Calculations on LaYAl2O6 (P4/mmm) with GGA-PBE yield a V/N of 11 Å³/atom.

With HSE06@PBE, we obtain for ordered CdS$_{0.5}$Se$_{0.5}$ (P3m1) (under 0.5 GPa) a computed minimum direct band gap of 1.631 eV.